Simulation summary

C₁₆H₁₃BrO [P1̄] was studied in r2SCAN+rVV10, where its ⟨q_Bader⟩(C) equals 0.03 e, its ⟨q_Bader⟩(H) equals 0.06 e, its ⟨q_Bader⟩(O) equals -1.19 e and its ⟨q_Bader⟩(Br) equals -0.11 e.